Computed values

1. rhombohedral CuNi<sub>2</sub>IO<sub>6</sub> (R3): BEEF-vdW density of states within about 0.2 eV of the Fermi level 0.375 states/eV per atom, spin polarisation near the Fermi level -39.48 %, largest spin moment on one atom 1.551 μB
2. Cr4BC (I422), +1.6% biaxial strain in the (001) plane: r2SCAN density of states within about 0.2 eV of the Fermi level 0.788 states/eV per atom, energy relative to the unstrained cell 8.109 meV/atom, mean in-plane stress, positive in tension 8.886 GPa
3. theta-Al<sub>2</sub>Cu (I4/mcm), -1.5% uniaxial strain parallel to [100]: OFR2 density of states within about 0.2 eV of the Fermi level 0.337 states/eV per atom
4. tetragonal TiRh, +2% (001) biaxial strain: r²SCAN+rVV10 density of states within about 0.2 eV of the Fermi level 1.250 states/eV per atom, mean Fermi velocity 3.554 10⁵ m/s, mean in-plane stress, positive in tension 2.790 GPa
5. Os4FeGa5 (P4/mmm), +1.6% biaxial strain in the (110) plane: r²SCAN+SOC density of states within about 0.2 eV of the Fermi level 0.704 states/eV per atom, largest spin moment on one atom 2.331 μB, largest orbital moment on one atom, in size 0.076 μB
6. tetragonal YCr<sub>2</sub>Si<sub>2</sub> (I4/mmm), +2% (001) biaxial strain: LDA (VWN) density of states within about 0.2 eV of the Fermi level 0.489 states/eV per atom, largest spin moment on one atom 1.695 μB
7. V6WFe (Amm2), +1% biaxial strain in the (001) plane: AM05 density of states within about 0.2 eV of the Fermi level 1.063 states/eV per atom
8. hexagonal Ti<sub>2</sub>Se (P6<sub>3</sub>/mmc), lattice fixed to that of Hf<sub>2</sub>Se: r2SCAN density of states within about 0.2 eV of the Fermi level 0.891 states/eV per atom, shear modulus (Hill average) 44.91 GPa, Young's modulus (Hill average) 104.2 GPa, elastic constant C11 98.28 GPa, elastic constant C12 27.35 GPa, elastic constant C13 15.14 GPa
9. orthorhombic BaMn<sub>2</sub>NP (Cmcm): r2SCAN (remark: not the ground state; doubtful: it relaxed to a cell whose proportions differ from the given one's by over 8%) density of states within about 0.2 eV of the Fermi level 0.561 states/eV per atom, spin polarisation near the Fermi level -41.88 %, largest spin moment on one atom 4.220 μB
10. cubic La<sub>2</sub>AgSi (Fm-3m): PBEsol density of states within about 0.2 eV of the Fermi level 0.939 states/eV per atom, mean Fermi velocity 2.581 10⁵ m/s, shear modulus (Hill average) 19.95 GPa, Young's modulus (Hill average) 54.23 GPa, elastic constant C11 80.93 GPa, elastic constant C12 55.88 GPa
11. Rh5Pt (P-62m), on the lattice of Pd5Pt: r²SCAN-L density of states within about 0.2 eV of the Fermi level 2.101 states/eV per atom
12. cubic Pu<sub>4</sub>As<sub>3</sub>P (Pm-3m): HISS (remark: doubtful: the cells may be in different spin or electronic states, so their differences needn't come from the stated change) density of states within about 0.2 eV of the Fermi level 0.837 states/eV per atom, spin polarisation near the Fermi level 94.53 %, largest spin moment on one atom 4.940 μB
13. monoclinic Au<sub>3</sub>Cu<sub>7</sub> (C2/m), uniaxially strained by +2.4% along [100], zero transverse strain: r²SCAN+SOC density of states within about 0.2 eV of the Fermi level 0.282 states/eV per atom
14. Ti3HfCN3 (P4/mmm): rVV10 density of states within about 0.2 eV of the Fermi level 0.395 states/eV per atom
15. monoclinic MnNb<sub>4</sub> (C2/m): r2SCAN density of states within about 0.2 eV of the Fermi level 0.807 states/eV per atom
16. orthorhombic YNiSn<sub>2</sub> (Cmcm), lattice fixed to that of YNiGe<sub>2</sub>: revTPSS density of states within about 0.2 eV of the Fermi level 0.369 states/eV per atom
17. Hf5ZrS2 (C2): PBEsol density of states within about 0.2 eV of the Fermi level 0.629 states/eV per atom
18. LaCuGe (P-6m2): HSE06 density of states within about 0.2 eV of the Fermi level 0.409 states/eV per atom, mean Fermi velocity 2.986 10⁵ m/s
19. tetragonal W<sub>3</sub>Mo<sub>3</sub>Ni<sub>2</sub> (P4mm), [001]–[110] shear strain: +4.5%: r²SCAN+rVV10 density of states within about 0.2 eV of the Fermi level 0.765 states/eV per atom, energy relative to the unstrained cell 13.92 meV/atom, shear stress 6.896 GPa
20. tetragonal SrLi<sub>4</sub>Ge<sub>3</sub> (P4/mmm): optB88-vdW density of states within about 0.2 eV of the Fermi level 0.461 states/eV per atom
21. tetragonal HfZrRuNi (P4mm): r2SCAN density of states within about 0.2 eV of the Fermi level 0.714 states/eV per atom, mean Fermi velocity 3.995 10⁵ m/s
22. cubic MgNbCo<sub>2</sub> (Fm-3m): MS1 density of states within about 0.2 eV of the Fermi level 0.481 states/eV per atom, mean Fermi velocity 3.652 10⁵ m/s, spin polarisation near the Fermi level 47.25 %, largest spin moment on one atom 0.931 μB
23. Ti2Rh2In (P4/mbm): LDA density of states within about 0.2 eV of the Fermi level 0.777 states/eV per atom
24. TiCr3C2N2 (C2/m), on the lattice of HfCr3C2N2: r²SCAN+rVV10 density of states within about 0.2 eV of the Fermi level 0.453 states/eV per atom